crystal; space group; method; K-site Vzz [×10²¹ V/m²]; asymmetry parameter η of the K EFG tensor; absolute value of the nuclear quadrupole coupling constant of potassium [MHz]; highest K NQR frequency [MHz]; Ge-site Vzz [×10²¹ V/m²]; asymmetry parameter η of the Ge EFG tensor
monoclinic Cd3K2Ge2S8; C2; r2SCAN+rVV10; 0.50; 0.80; 0.724; 0.399; 2.79; 0.94